compound & space group & case & functional & remark & result \\
\hline
B2CoO6Sn & R-3 & substitutional Sb on the Sn site, 1 in 4 & DFT (r2SCAN) & - & substitution energy 2.40 eV \\
As2Cu2Li3Na & Pm & - & DFT-PBEsol & - & V/N 17.0 Å³ per atom \\
InRhO3 & Pnma & (100) surface, 10.8 Å film & hybrid DFT (HSE06) & - & surface energy 1.63 J/m^2 \\
OPb & P63mc & 2D sheet, 4 layers & hybrid DFT (HSE06) & - & conduction-band effective mass 0.56 m₀ \\
AgAuMg2 & Fm-3m & (110) surface, 18.5 Å film & HISS & - & WF 4.17 eV \\
Sr2Au4ZnGe3 & P-4m2 & neutral Ge vacancy (5-fold site), 30-atom cell & hybrid DFT (HSE06) & - & D(E) averaged from about 0.4 eV below to about 0.4 eV above EF 0.336 states/eV per atom \\
S5SeZn6 & P31m & - & DFT (LDA) & - & computed Eg (direct) 1.663 eV \\
AlGaNi8V2 & P-1 & - & optB88-vdW & doubtful: it includes the strain energy of another functional's geometry & mixing enthalpy with respect to C2/m VNi4Al and C2/m VNi4Ga -2.106 meV/atom \\